Simulation summary

Task: estimate the DFT-HSE06 result for VFeGa (I4mm).
Answer: bulk modulus 207 GPa

Task: estimate the PET-OMat-S (machine-learned potential) result for trigonal Cs₂CeBr₆ (P3̄m1).
Answer: bulk modulus 7 GPa

Task: estimate the PET-OMat-S (machine-learned potential) result for orthorhombic ZrPd₆Ga (Amm2).
Answer: bulk modulus 155 GPa

Q: What does DFT-PBEsol give for tetragonal Ta₂Mo₅ (I4/mmm)?
A: The bulk modulus is 261 GPa.

Task: estimate the MACE-MPA-0 (machine-learned potential) result for hexagonal Fe₃Ir (P6₃/mmc).
Answer: bulk modulus 68 GPa

Task: estimate the rev-vdW-DF2 result for rhombohedral InSCl (R3m).
Answer: bulk modulus 24 GPa

Task: estimate the SevenNet-l3i5 (machine-learned potential) result for tetragonal ScAu₂O₄ (I4₁/a).
Answer: bulk modulus 153 GPa

Q: What does DFT-r2SCAN give for tetragonal Ti₂Ir₂Co₂ZnGa (P4̄m2)?
A: The bulk modulus is 201 GPa.

Q: What does rVV10 give for triclinic C₂₂H₃₂S₄ (P1̄)?
A: The bulk modulus is 14 GPa.

Q: What does DFT-r2SCAN give for monoclinic Sr₂LuAsO₆ (C2/m)?
A: The bulk modulus is 167 GPa.

Q: What does DFT-r2SCAN give for rhombohedral Ga₇As₄Sb₃ (R3) (in the In₇As₄Sb₃ lattice)?
A: The bulk modulus is 18 GPa.

Task: estimate the HSE12s result for hexagonal CoReAs₂ (P6₃/mmc) (remark: doubtful: it relaxed to a cell whose proportions differ from the given one's by over 8%).
Answer: bulk modulus 194 GPa